DFT-HSE06 gives Pb2Se5 (P1) a calculated minimum direct band gap of 0.96 eV.

the study of adsorption in HSE06+D4 (starting from r2SCAN's structures) gives the Mg2Au(210) surface (Pnma) an adsorption energy ΔE_H calculated with HSE06+D4 of -0.35 eV, a CO adsorption energy (HSE06+D4) of -0.40 eV and an E_ads(H) − E_ads(CO) (HSE06+D4) of 0.05 eV.